r2SCAN run on SnPb3Ra4 (space group Pmm2, #25) finished: bulk elastic modulus = 25 GPa
r2SCAN run on GaPdLi2 (space group F-43m, #216) finished: r2SCAN square-wire resistivity ρ (w = 8 nm, T = 300 K) = 20.2 uOhm cm
r2SCAN run on Nb2CeCaO8 (space group C2, #5) finished: density = 5.44 g/cm3, E_coh = 6.73 eV/atom
r2SCAN+rVV10 run on BiPtSe (space group P213), (100) surface finished: specific surface energy = 0.66 J m-2
HSE06 run on NiGe2O5 (space group R3, #146), temperature: 300 (remark: without scattering by spins) finished: largest principal value of the lattice thermal conductivity tensor at room temperature (HSE06, phonon BTE) = 9.20 W m⁻¹ K⁻¹, isotopically pure mean κL at room temperature (HSE06, BTE) = 7.88 W m⁻¹ K⁻¹, BTE-calculated a-axis lattice thermal conductivity κL at room temperature at the HSE06 level = 9.20 W m⁻¹ K⁻¹, lattice thermal conductivity along the b axis at room temperature from the Boltzmann transport equation with HSE06 = 9.20 W m⁻¹ K⁻¹, lattice part of the thermal conductivity parallel to c at room temperature (Boltzmann transport theory, HSE06 hybrid DFT) = 5.02 W m⁻¹ K⁻¹
r2SCAN run on Al19Ga5Fe7 (space group R3, #146), temperature: 300 finished: LTC in the direction of easiest heat flow at room temperature from the phonon Boltzmann equation at the r2SCAN level = 1.20 W m⁻¹ K⁻¹, isotropic average of the lattice thermal conductivity tensor at room temperature without isotopic disorder (phonon Boltzmann equation, r2SCAN meta-GGA) = 1.20 W m⁻¹ K⁻¹, Γ_4ph/Γ_total of heat-carrying phonons at room temperature (r2SCAN, BTE) = 17.5 %, phonon mean free path at 50% cumulative lattice thermal conductivity at room temperature (BTE, r2SCAN) = 1.3 nm, r2SCAN-BTE κl ∥ a at room temperature = 1.20 W m⁻¹ K⁻¹, lattice thermal cond. κ_latt ∥ b (T = 300 K, r2SCAN, Boltzmann eq.) = 1.20 W m⁻¹ K⁻¹
HSE06 run on WO3 (space group Pnma) finished: theoretical Eg^dir = 3.57 eV, theoretical Eg (with SOC) = 2.60 eV; vs experiment: WO3 (P21/c): smallest direct gap = 3.5 eV (direct optical gap, photoelectrochemical), band gap = 2.6 eV (bulk)
r2SCAN+rVV10 run on Ga27Cs8Sb19 (space group R3, #146), (3-2-12)-oriented surface (remark: may be polar) finished: specific surface energy = 0.68 J m-2
r2SCAN run on BiLa8Se7 (space group Fm-3m, #225) finished: magnetic moment per atom = 0.00 μB per atom
r2SCAN+rVV10 run on YTe3 (yttrium tritelluride) (space group Cmcm, #63), (010)-oriented surface finished: workfunction = 4.98 eV
r2SCAN run on Sm5Ir3 (space group P4/ncc), (321) surface finished: specific surface energy = 1.13 J m-2
r2SCAN run on AlLiC (space group F-43m, #216) finished: modulus of rigidity (G) = 146 GPa, E-modulus = 323 GPa
r2SCAN+U run on Ni6LiO7 (space group R-3, #148) finished: density = 6.25 g/cm3, E_hull (compound itself excluded from the hull) = 22 meV per atom, total density of states (TDOS) at EF = 0.12 per eV per atom
r2SCAN with the coupling to phonons run on AgO (argentic oxide) (space group P42/mmc, #131), spin-orbit: if heavy finished: linear specific heat coefficient γel (r2SCAN, incl. any SOC correction) = 4.20 mJ/(mol K²)
Meep, on r2SCAN+rVV10 with the gap of HSE06 run on 2H-molybdenum(IV) selenide finished: wire-grid polarizer extinction ratio at 365 nm = 39.4 dB, transmission of the wire grid at 365 nm = 62 %
r2SCAN run on MgZrSb (space group Pnma), (302) surface finished: specific surface energy = 0.79 J m-2